DFT results

amorphous SiO₂ surface with an OH density of 4.1 nm⁻², full inhibitor layer of (3-aminopropyl)triethoxysilane (bound by APTES + H* → SiC7H18NO2* + C2H6O), A = 1.45 nm², θ = 1.4 molecules nm⁻²; ωB97M-V//r²SCAN+rVV10 (remark: r2SCAN+rVV10 missed its lab check on layers' densities and losses; one patch of a glass that a learned potential made; the slab has a lower form); average energy change of the reaction per molecule: -1.38 eV; ΔE for re-adding the most weakly bound molecule to the layer: -1.43 eV